{"formula": "BaMg2S3", "sg": "Immm", "xc": "r²SCAN", "static relative permittivity": 14}
{"formula": "Sn6TiF16", "sg": "C2/c, No. 15", "xc": "r²SCAN and r²SCAN+rVV10", "static relative permittivity": 22}
{"formula": "hexagonal Gd2O2S", "sg": "P-3m1", "xc": "r²SCAN and HSE06", "static relative permittivity": 14}
{"formula": "Sr6BiFeB6O18", "sg": "R-3, No. 148", "xc": "r²SCAN+U and HSE06", "static relative permittivity": 13}
{"formula": "Sr6Mn5O15", "sg": "R32", "xc": "r²SCAN+U and HSE06", "static relative permittivity": 17}
{"formula": "ErCu3O2(SeO3)2Cl", "sg": "Pmmn", "xc": "r²SCAN and HSE06", "static relative permittivity": 20}
{"formula": "OsPS", "sg": "P21/c, No. 14", "xc": "r²SCAN", "static relative permittivity": 21}
{"formula": "V3Zn2O8", "sg": "C2/m, No. 12", "xc": "r²SCAN+U and HSE06", "static relative permittivity": 37}
{"formula": "CaC2-III", "xc": "r²SCAN", "static relative permittivity": 9}
{"formula": "TaNa5O5", "sg": "C2/c, No. 15", "xc": "r²SCAN", "static relative permittivity": 7}
{"formula": "GaNiLa2O6", "sg": "P21/c, No. 14", "xc": "r²SCAN+U and HSE06", "static relative permittivity": 25}
{"formula": "Sc2BaTe4", "sg": "Pnma, No. 62", "xc": "r²SCAN and r²SCAN+rVV10", "static relative permittivity": 18}
{"formula": "KMnCl3·2H2O", "sg": "P-1, No. 2", "xc": "r²SCAN+U and HSE06", "static relative permittivity": 6}
{"formula": "CdAg2SiTe3Se", "sg": "Cm, No. 8", "xc": "r²SCAN and r²SCAN+rVV10", "static relative permittivity": 11}
{"formula": "SnBa3S4", "sg": "Pmm2, No. 25", "xc": "r²SCAN and r²SCAN+rVV10", "static relative permittivity": 31}
{"formula": "ZnGeO3", "sg": "Amm2, No. 38", "xc": "r²SCAN", "static relative permittivity": 6}
{"formula": "CdTmCsTe3", "sg": "Cmcm, No. 63", "xc": "r²SCAN and r²SCAN+rVV10", "static relative permittivity": 12}
{"formula": "AlTa3P6O24", "sg": "R3, No. 146", "xc": "r²SCAN", "static relative permittivity": 9}
{"formula": "Be3(PO4)2·2H2O", "sg": "C2/c, No. 15", "xc": "r²SCAN", "static relative permittivity": 6}
{"formula": "Pt2SnSe6", "sg": "C2/m", "xc": "r²SCAN and r²SCAN+rVV10", "static relative permittivity": 16}
{"formula": "CsYMo2O8", "sg": "P2/c", "xc": "r²SCAN", "static relative permittivity": 10}
{"formula": "Ca5Se4S", "sg": "Immm", "xc": "r²SCAN and r²SCAN+rVV10", "static relative permittivity": 11}
{"formula": "MnCsCl3", "sg": "R-3m, No. 166", "xc": "r²SCAN+U+rVV10 and HSE06", "static relative permittivity": 7}
{"formula": "Co2Ag5F12", "sg": "C2/m, No. 12", "xc": "PBEsol+U", "static relative permittivity": 8}